chlorinated m-HfO₂(1̄11) with 2.3 singly coordinated and 6.9 bridging Cl per nm², one impact of a neutral 15 eV Ar atom, incident along the normal, aimed at a point 0.1 Å from the middle of the widest gap between the top atoms, on a line that passes 0.14 Å from O 0.6 Å below the top and 1.89 Å from Hf 0.1 Å below the top, slab at 0 K, at the moment of the greatest force on the projectile by r2SCAN molecular dynamics (remark: one trajectory, not a mean) => total force on the impinging particle 12.6 eV/Å, distance from the impinging particle to its closest oxygen neighbor 1.97 angstrom, vertical distance of the projectile below the host's top atom (negative above it) -1.08 angstrom
pristine molybdenum (110) surface, one impact of a neutral 50 eV Ar atom, incident along the normal, aimed at a point 0.1 Å from the highest Mo atom, on a line that passes 0.10 Å from Mo at the top and 1.47 Å from Mo 2.1 Å below the top, slab at 0 K, at the moment of the greatest force on the projectile by r2SCAN molecular dynamics (remark: one trajectory, not a mean) => total force on the impinging particle 131.6 eV/Å, distance from the impinging particle to its closest molybdenum neighbor 1.34 angstrom, vertical distance of the projectile below the host's top atom (negative above it) -1.21 angstrom, projectile KE 1.93 eV